Computed values

The reaction RuCp2 → C10H9Ru* + H* (by C-H scission, and then H2O leaves to the gas, taking the surface's OH with it; RuCp2 = bis(cyclopentadienyl)ruthenium) on wurtzite CoO(0001) with 5.7 bridging OH per nm² (a model of native cobalt oxide) (surface cell area 1.40 nm², p = 10 Pa) was studied in transition-state theory on optB88-vdW//r²SCAN+rVV10 (remark: not checked against measurements; this method nearly closes the oxide's gap), where its Arrhenius activation energy for desorption of the gaseous product at 250 °C equals 0.82 eV and its log10 k in s⁻¹ for the product desorption step at 250 °C equals 8.9.

Within r²SCAN-D4/SMD//B3LYP-D4, the attack of HF(aq) that breaks the Si–N bond of Si(NH2)(OH)2-N(SiH3)2 (a cluster representing silicon nitride) (associative attack at 1 molar etchant, with 3 more water molecules included explicitly) (remark: this method missed its lab check) is found to have a Gibbs free energy of the product complex relative to the separated reactants at 25 °C of -74.3 kJ/mol.

Within r²SCAN+rVV10, the reaction Mo(CO)5* + H2 → Mo(CO)4(H2)* + CO on β-Si3N4(0001) with 6.0 OH and 6.0 NH per nm², carrying the product of Mo(CO)6 → Mo(CO)5* + CO (1.50 nm² cell) (remark: the slab has a lower form) is found to have a d_TS(Mo–H) of the bond formed in the reaction of 3.11 Å, a d_TS(Mo–C) of the bond cleaved in the reaction of 3.37 Å and a lower bound on ν_imag of the transition state of 83 cm-1.

A C atom (bonded to H, C and S, and to Ru of the surface) of intact adsorbed thiophene on Ru(0001) with one hcp-bound O atom per four top-layer Ru atoms (2×2 periodicity) (at a coverage of 0.99/nm²) was studied in r²SCAN on r²SCAN+rVV10 geometries (remark: partly dissociated, with a bond stretched by over 18%; a bond of the surface opens), where its net Bader charge of the carbon atom in the ground state equals -0.26 e, its atoms-in-molecules (AIM) charge on C with the core vacancy present and its charge counted equals -1.13 e and its Bader electrons gained by the adsorbate upon core-hole creation (overestimates the charge transfer) equals 0.84.

A Br atom (bonded to Si of the surface; one of 2 alike) of reacted Br2 (split into 2 × Br (on Si)) on Si(100)-p(2×2) (clean, buckled dimers) (at a coverage of 0.85/nm²) was studied in HSE06 ΔSCF on r²SCAN+rVV10 geometries (remark: its lab check passed, but had no case like this; other products may be lower), where its Br 3d5/2 binding energy (referenced to the vacuum level of the adsorbate-free surface, calibrated to one measured line) equals 74.09 eV.

Si dangling bond back-bonded to two Si and one O near the interface of the HfO2/SiO2/Si(001) stack (0.5 Å into the Si from interface 4, the lower (001) face of Si against SiO2, Fermi level at the VBM of Si, against H2 molecules) was studied in HISS (remark: one site in one model; not checked against measurements), where its formation energy relative to the H-passivated site (q = +1) equals 1.09 eV, its formation energy relative to the H-passivated site (q = 0) equals 1.44 eV and its formation energy relative to the H-passivated site (q = -1) equals 2.89 eV.

A substitutional carbon impurity at the oxygen site (C_O) in B1 magnesium oxide (charge +2, spin 1, about C2v symmetry, nucleus: Mg with 5 O at 1.90 to 2.16 Å and 1 C at 2.10 Å, 2.1 Å from the atom with the most spin, mean of 2 alike) was studied in r²SCAN on HSE06 geometries (remark: this charge is never the stable one; the isotropic part lacks core polarization), where its isotropic part of the ²⁵Mg hyperfine tensor equals 1.04 MHz and its ²⁵Mg axial hyperfine parameter b (A∥ = a + 2b) equals -0.81 MHz.

Within PBEsol ΔSCF on r²SCAN+rVV10 geometries, a C atom (bonded to 2 H and C, and to Ru of the surface) of intact adsorbed C2H4 on pristine RuAl (110) facet (at a coverage of 1.00/nm²) (remark: not checked against measurements) is found to have an E_B(C 1s) + Φ(adsorbate-free surface) − E_B(C 1s, C bonded to 2 H and C in C2H4 gas) of -2.47 eV.

atomic H on the Co/Si-terminated CoSi2(110) surface (1.2 H atoms/nm², most stable site) was studied in rev-vdW-DF2, where its H z-coordinate relative to the top atoms of the clean slab (positive towards vacuum) equals 0.98 Å, its nearest H–Co separation equals 1.64 Å, its nearest H–Si separation equals 1.68 Å and its AIM atomic charge q_H equals -0.45 e.

The reaction H* + H* → H2(g) (recombinative desorption) at the two atoms of one dimer (Si-H and Si-H) on H-covered Si(001)-2×1, with one C atom just under the site (2.36 nm² cell) was studied in RPBE//r²SCAN+rVV10 (remark: not checked against measurements), where its net reaction energy to the desorbed, separated products equals 1.85 eV, its ΔE_rxn (adsorbed products, before desorption) equals 1.89 eV and its ΔE_des of the gaseous product equals -0.05 eV.

Within r²SCAN+rVV10, wurtzite AlN doped with 33.3% Ga on the cation sites (relaxed lattice parameters and positions (zero stress), one Al32Ga16N48 SQS, no configurational averaging) is found to have a volumetric mass density of 4.292 g/cm3, an effective polar phonon frequency perpendicular to the c axis of 635 cm-1 and an effective polar phonon frequency (∥ c) of 594 cm-1.

Mo/N-terminated β-Mo2N(001) with adsorbed Mo(NH)Cl3 was studied in rev-vdW-DF2 (remark: the program warned about an electronic state), where its q_Bader(ads) equals -1.28 e, its adsorption-induced work function change at a coverage of one adsorbate per 1.08 nm² equals 0.07 eV and its highest-frequency harmonic mode of the adsorbate equals 3371 cm-1.

Interstitial B in wurtzite AlN (P63mc) was studied in DD-RSH-CAM (remark: a lower state may be missing; a charge may not be stable; this method missed its lab check on levels), where its zero-phonon energy for electron capture at a centre of charge +2 equals 3.28 eV, its Franck-Condon shift d_FC for capture of an electron by a center of charge +2 equals 1.42 eV, its photoluminescence peak energy for radiative recombination of a conduction-band electron with the defect in charge state +2 equals 1.86 eV and its free-to-bound emission linewidth at 300 K (electron capture in charge state +2) equals 0.80 eV.

Within r2SCAN, a substitutional osmium impurity at the aluminum site (Os_Al) in α-aluminum oxide (R-3c, #167) (N↑ − N↓ equivalent to 1 μB at q = -2 and 0 μB at q = -3) (remark: one charge is never the lowest (negative U); such values missed their lab check) is found to have a Franck–Condon relaxation energy in charge state -2 after a vertical transition from charge state -3 of 2.58 eV.

A C atom (in C2H6Ga; bonded to 3 H and Ga, and to Mo of the surface) of the adsorbed product of the step GaMe3 → GaMe2* + Me* on bare (110)-oriented molybdenum surface (at a coverage of 0.89/nm²) was studied in PBEsol ΔSCF on r²SCAN+rVV10 geometries (remark: its lab check passed, but had no case like this; the product may have lower forms), where its C 1s core-level binding energy (CLBE, Fermi-level reference, aligned to one measured peak) equals 283.53 eV.

Within B3LYP-D4/C-PCM, the Ge(GeH3)2(OH)-GeH3 + H2O2 reaction in water (Ge–Ge bond oxidation, Ge cluster model) (single-step oxidation in 1 M etchant, 3 extra water molecules treated explicitly) (remark: this method missed its lab check; B3LYP-D4 and ωB97M-V disagree, so the saddle may be misplaced; ωB97M-V's barriers for Ge and SiGe are far above those from measured etch rates) is found to have a Gibbs free energy at 25 °C of the upper point relative to the lower point (points taken from the ωB97M-V barrier) of 124.9 kJ/mol.